Calculations on an O atom (bonded to 3 In and 1 Ga; 3.79 Å from the defect) at interstitial H (charge -1; as a hydroxyl; nearest metals Zn at 2.3 Å, Ga at 2.5 Å, Zn at 2.8 Å, Ga at 2.9 Å and Ga at 3.2 Å) in InGaZnO4 in the amorphous phase with r2SCAN (remark: not checked against measurements; a learned potential made the glass; it may ionize in a larger cell; metals trap two of the electrons, and in HSE06 such forms are almost never as stable as charge +1; includes a lasting rearrangement of the glass; without the cell's charged background, about 0.2 eV higher per unit of positive charge; with the core hole its sign may differ) yield an initial-state O 1s core-level shift (CLS) from the mean O binding energy in the defect-free film of -0.07 eV and an initial-state O 1s core-level shift (CLS) from the same atom's binding energy in the pristine structure of -0.27 eV.